[AMSET without the carriers' screening of phonons (r2SCAN's bands fitted to HSE06's, with spin-orbit coupling)] GeSSe (P2₁/c): hole drift mobility μ computed using AMSET at a carrier density of 10¹⁹ cm⁻³ and 900 K = 2 cm²/(V s)